DFT results

Task: estimate the DFT-r2SCAN result for the Sn₄Au₄Hf₃ (111) surface in I-42m (remark: may be polar).
Answer: E_surf 1.44 J/m2

Q: What does r²SCAN+rVV10 give for the HgAg₂SiTe₂Se₂ (001) surface in C2?
A: The E_surf is 0.37 J/m2.

Task: estimate the DFT-r2SCAN result for the (110) surface of Zn3CrN4 in Pmn21 (no spin).
Answer: E_surf 1.09 J/m2

Q: What does DFT-r2SCAN give for the SiTe₂O₈ (111) surface in C2 (remark: may be polar)?
A: The E_surf is 1.41 J/m2.

Q: What does DFT-r2SCAN give for the Cd₂HgAu (211) surface in I4/mmm?
A: The E_surf is 0.48 J/m2.

Q: What does r²SCAN+rVV10 give for the NO₂F (110) surface in Cc?
A: The E_surf is 0.14 J/m2.

Q: What does r²SCAN+rVV10 give for the Cu₂Se (001) surface in Pca2₁?
A: The E_surf is 0.21 J/m2.

Task: estimate the r²SCAN+rVV10 result for the Rb₂GeBr₆ (110) surface in Fm-3m.
Answer: E_surf 0.21 J/m2

Task: estimate the DFT-r2SCAN result for the OsMo₆Ge (110) surface in Pm-3.
Answer: E_surf 2.88 J/m2

Q: What does DFT-r2SCAN give for the ilmenite-type MgGeO₃ (10-17) surface in R-3?
A: The E_surf is 1.31 J/m2.

Q: What does DFT-r2SCAN give for the AuBaF (001) surface in P4/nmm (remark: perhaps lowered by a distortion)?
A: The E_surf is 0.40 J/m2.

Task: estimate the DFT-r2SCAN result for the Bi₂CaSr₆F₁₀ (111) surface in Cmmm.
Answer: E_surf 0.60 J/m2